Computed values

Compound  Space group  Case  Theory  Result
magnesium zinc oxide (Mg7ZnO8)  Cmmm, orthorhombic  N_O defect (site 3 of 4), 1 in 16  LDA  substitution energy 6.3 eV
NbHfSe2Te2  P2/m  sheet, 2 layers  r²SCAN+rVV10  work function 4.9 eV